Task: estimate the r²SCAN on r²SCAN+rVV10 geometries result for an F atom (in F3S, which has no bond to the surface; bonded to S; one of 3 alike) of reacted SF6 (split into F3S (with no bond to the surface) and 3 × F (on Ru)) on O(2×2)/Ru(0001) surface with hcp-site O at 1/4 ML coverage (coverage 0.99 per nm²) (remark: other products may be lower; a charge-transfer final state, so the main line may lie higher).
Answer: final-state partial charge on F from Bader analysis, including the charge of the core hole 0.02 e and number of electrons gained by the adsorbate on core-hole formation from Bader analysis, which overestimates the charge transfer 0.60

Q: What does r²SCAN on r²SCAN+rVV10 geometries give for an F atom (bonded to C; one of 5 alike) of intact adsorbed hexafluoroacetylacetone (enol) on surface-hydroxylated m-HfO2(-111) (2.3 OH_t and 2.3 OH_br per nm²) (coverage 0.76 per nm²) (remark: at best metastable, as a reacted form is lower; a bond of the surface opens)?
A: The Bader charge on F in the ground state is -0.66 e, the final-state partial charge on F from Bader analysis, including the charge of the core hole is 0.07 e, the number of electrons gained by the adsorbate on core-hole formation from Bader analysis, which overestimates the charge transfer is 0.17 and the CLS_max − CLS_min for F 1s over like atoms (initial state) is 0.14 eV.

Q: What does r²SCAN on r²SCAN+rVV10 geometries give for an F atom (in F5W; bonded to W; one of 5 alike) of reacted WF6 (split into CH3F5W (with CH3 from the slab, with no bond to the surface) and F (on Si)) on (101) face of alpha-cristobalite (SiO2) bearing 4.9 silicon-bonded CH3 groups per square nanometer (coverage 0.61 per nm²) (remark: other products may be lower)?
A: The Bader charge on F in the ground state is -0.59 e, the final-state partial charge on F from Bader analysis, including the charge of the core hole is 0.06 e, the number of electrons gained by the adsorbate on core-hole formation from Bader analysis, which overestimates the charge transfer is 0.24 and the CLS_max − CLS_min for F 1s over like atoms (initial state) is 0.21 eV.

Task: estimate the r²SCAN on r²SCAN+rVV10 geometries result for an F atom (bonded to Cl; one of 2 alike) of intact adsorbed ClF3 on amorphous Al2O3 bearing 7.2 OH groups per square nanometer (coverage 0.90 per nm²) (remark: one small patch, and a learned potential made the glass; the surface is metastable, as it has a lower form; at best metastable, as a reacted form is lower; less sure, as electrons probably drifted into a level that the hole pulls down).
Answer: final-state partial charge on F from Bader analysis, including the charge of the core hole 0.10 e and number of electrons gained by the adsorbate on core-hole formation from Bader analysis, which overestimates the charge transfer 0.37

Q: What does r²SCAN on r²SCAN+rVV10 geometries give for an F atom (bonded to Al of the surface) of reacted CF2 (split into CF (on Ru) and F (on Al)) on pristine RuAl (110) facet (coverage 1.00 per nm²) (remark: other products may be lower)?
A: The Bader charge on F in the ground state is -0.83 e, the final-state partial charge on F from Bader analysis, including the charge of the core hole is -0.10 e and the number of electrons gained by the adsorbate on core-hole formation from Bader analysis, which overestimates the charge transfer is 0.35.